Crystal, Space group, Case, Functional, Remark, Result, expt.
silver phosphide Ag₃P₁₁, Cm, +2% biaxial strain in the (100) plane, r2SCAN, -, E_onset (α = 10 μm⁻¹) 2.001 eV; reflectivity at 589 nm 37.41 %; refractive index at 589 nm 4.056; extinction coefficient κ (λ = 589 nm) 0.601; refractive index at 193 nm 1.865; extinction coefficient κ (λ = 193 nm) 2.090, -
perovskite bismuth indate, Pna2₁, "+2.25% biaxial strain in the (100) plane, other dimensions held", HSE06, -, E_onset (α = 10 μm⁻¹) 4.304 eV; reflectivity at 589 nm 15.56 %; refractive index at 589 nm 2.303; extinction coefficient κ (λ = 589 nm) 0.000; refractive index at 193 nm 2.220; extinction coefficient κ (λ = 193 nm) 1.380, -
Lu2TaNbO8, P2, -, HSE06, -, E_onset (α = 10 μm⁻¹) 5.709 eV; reflectivity at 589 nm 14.16 %; refractive index at 589 nm 2.207; extinction coefficient κ (λ = 589 nm) 0.000; refractive index at 193 nm 2.964; extinction coefficient κ (λ = 193 nm) 0.841, -
calcium chromate, Imma, -, r²SCANh, -, E_onset (α = 10 μm⁻¹) 3.706 eV; reflectivity at 589 nm 14.08 %; refractive index at 589 nm 2.201; extinction coefficient κ (λ = 589 nm) 0.000; refractive index at 193 nm 1.741; extinction coefficient κ (λ = 193 nm) 1.114, -
BaVSbO₆, P312, on the lattice of BaTaSbO6, r2SCAN, -, E_onset (α = 10 μm⁻¹) 2.709 eV; reflectivity at 589 nm 18.98 %; refractive index at 589 nm 2.543; extinction coefficient κ (λ = 589 nm) 0.035; refractive index at 193 nm 1.589; extinction coefficient κ (λ = 193 nm) 1.125, -
ordered W₀.₇₅Mo₀.₂₅O₃, I4mm, -, GW (G0W0 from r²SCAN), -, E_onset (α = 10 μm⁻¹) 2.293 eV; reflectivity at 589 nm 24.61 %; refractive index at 589 nm 2.966; refractive index at 193 nm 1.192; extinction coefficient κ (λ = 193 nm) 1.211, -
Ba2CuInO3S, P4/nmm, +1.5% shear strain between [110] and [001], MN15, -, E_onset (α = 10 μm⁻¹) 5.134 eV; reflectivity at 589 nm 12.42 %; refractive index at 589 nm 2.088; extinction coefficient κ (λ = 589 nm) 0.000; refractive index at 193 nm 2.294; extinction coefficient κ (λ = 193 nm) 0.604, -
ordered K₀.₅Rb₀.₅UO₃, Fm3̄m, +3% uniaxial strain along [111], HSE06, doubtful: the result may have an error that comes from the set-up or the analysis, E_onset (α = 10 μm⁻¹) 6.050 eV; reflectivity at 589 nm 11.25 %; refractive index at 589 nm 2.009; extinction coefficient κ (λ = 589 nm) 0.000; refractive index at 193 nm 2.795; extinction coefficient κ (λ = 193 nm) 0.479, -
PdTeO₃, P2₁/m, -, evGW0@PBEsol, -, E_onset (α = 10 μm⁻¹) 2.870 eV; reflectivity at 589 nm 19.20 %; refractive index at 589 nm 2.559; extinction coefficient κ (λ = 589 nm) 0.027; refractive index at 193 nm 2.177; extinction coefficient κ (λ = 193 nm) 1.258, -
lithium aluminum selenide, Fdd2, -, DSH, -, E_onset (α = 10 μm⁻¹) 5.486 eV; reflectivity at 589 nm 13.21 %; refractive index at 589 nm 2.142; extinction coefficient κ (λ = 589 nm) 0.000; refractive index at 193 nm 3.017; extinction coefficient κ (λ = 193 nm) 1.088, -
Sr₄GeSeCl₂, P2/m, -, r2SCAN, -, E_onset (α = 10 μm⁻¹) 1.435 eV; reflectivity at 589 nm 21.84 %; refractive index at 589 nm 2.460; extinction coefficient κ (λ = 589 nm) 0.786; refractive index at 193 nm 1.677; extinction coefficient κ (λ = 193 nm) 0.897, -
cubic perovskite rubidium cadmium trifluoride, -, -, r2SCAN, -, E_onset (α = 10 μm⁻¹) 6.041 eV; reflectivity at 589 nm 4.145 %; refractive index at 589 nm 1.511; extinction coefficient κ (λ = 589 nm) 0.000; refractive index at 193 nm 1.755; extinction coefficient κ (λ = 193 nm) 0.232, -
ordered Mg₀.₅Cd₀.₅GeO₂, Pmm2, -, sX-LDA, -, E_onset (α = 10 μm⁻¹) 1.847 eV; reflectivity at 589 nm 28.03 %; refractive index at 589 nm 2.907; extinction coefficient κ (λ = 589 nm) 0.945; refractive index at 193 nm 1.829; extinction coefficient κ (λ = 193 nm) 0.961, -
Sc₃O₄At, P4/mmm, -, PBEsol, -, E_onset (α = 10 μm⁻¹) 2.580 eV; reflectivity at 589 nm 24.33 %; refractive index at 589 nm 2.947; extinction coefficient κ (λ = 589 nm) 0.014; refractive index at 193 nm 2.486; extinction coefficient κ (λ = 193 nm) 1.692, -
chalcopyrite magnesium germanium arsenide, -, -, LAK, -, E_onset (α = 10 μm⁻¹) 2.087 eV; reflectivity at 589 nm 37.92 %; refractive index at 589 nm 4.136; extinction coefficient κ (λ = 589 nm) 0.519; refractive index at 193 nm 1.561; extinction coefficient κ (λ = 193 nm) 2.241, -
lead zirconium sulfide PbZrS₃, Pm3̄m, -, SCAN+rVV10, -, E_onset (α = 10 μm⁻¹) 1.695 eV; reflectivity at 589 nm 47.44 %; refractive index at 589 nm 4.653; extinction coefficient κ (λ = 589 nm) 1.859; refractive index at 193 nm 1.091; extinction coefficient κ (λ = 193 nm) 1.320, -
cubic magnesium germanide, -, +2% uniaxial strain along [001], SCAN, -, E_onset (α = 10 μm⁻¹) 2.033 eV; reflectivity at 589 nm 48.58 %; refractive index at 589 nm 5.499; extinction coefficient κ (λ = 589 nm) 0.733; refractive index at 193 nm 0.544; extinction coefficient κ (λ = 193 nm) 2.201, "unstrained Mg2Ge (Fm-3m): refractive index = 3.9 (at 550 nm, approximate value)"
barium metaniobate, Pmma, -, PBEsol, -, E_onset (α = 10 μm⁻¹) 2.902 eV; reflectivity at 589 nm 21.03 %; refractive index at 589 nm 2.694; extinction coefficient κ (λ = 589 nm) 0.000; refractive index at 193 nm 1.735; extinction coefficient κ (λ = 193 nm) 0.831, -
silver zinc tin sulfide, I4̄2m, -, PBEsol+U, -, E_onset (α = 10 μm⁻¹) 1.911 eV; reflectivity at 589 nm 24.58 %; refractive index at 589 nm 2.827; extinction coefficient κ (λ = 589 nm) 0.590; refractive index at 193 nm 2.202; extinction coefficient κ (λ = 193 nm) 1.819, -
Al2Ga2P3As, P3m1, -, SCAN, -, E_onset (α = 10 μm⁻¹) 3.018 eV; reflectivity at 589 nm 29.25 %; refractive index at 589 nm 3.356; extinction coefficient κ (λ = 589 nm) 0.013; refractive index at 193 nm 1.612; extinction coefficient κ (λ = 193 nm) 2.919, -
Pb₆S₂SeTe₃, C2/m, +1.5% biaxial strain in the (001) plane, LAK, -, E_onset (α = 10 μm⁻¹) 1.873 eV; reflectivity at 589 nm 51.77 %; extinction coefficient κ (λ = 589 nm) 1.234; refractive index at 193 nm 0.766; extinction coefficient κ (λ = 193 nm) 1.056, -
K₂SrPbSn₂O₇, P3, -, LAK, -, E_onset (α = 10 μm⁻¹) 3.409 eV; reflectivity at 589 nm 10.06 %; refractive index at 589 nm 1.929; extinction coefficient κ (λ = 589 nm) 0.000; refractive index at 193 nm 1.636; extinction coefficient κ (λ = 193 nm) 0.763, -
anatase titania, I4₁/amd, -1.5% uniaxial strain along [100], r2SCAN, -, E_onset (α = 10 μm⁻¹) 3.382 eV; refractive index at 589 nm 2.627; extinction coefficient κ (λ = 589 nm) 0.000; refractive index at 193 nm 1.908, "unstrained TiO2 (anatase, I41/amd): refractive index = 2.52"
GeCO₄, I4̄, -, HSE06, -, E_onset (α = 10 μm⁻¹) 7.846 eV; reflectivity at 589 nm 5.738 %; refractive index at 589 nm 1.630; extinction coefficient κ (λ = 589 nm) 0.000, -